DFT results

formula	symmetry	case	functional	electron work function [eV]
CoFe	Pm-3m	(110) surface, 5.9 Å slab	GGA-PBEsol	4.99
Ag3Te	P63/mmc	(0001) surface, 7.1 Å slab	GGA-PBEsol	4.48
TaMo2	P4/mmm	(110) surface, 9.0 Å slab	HISS	4.67
AuBiAs	P213	(001) surface, 9.8 Å slab	BLYP	3.97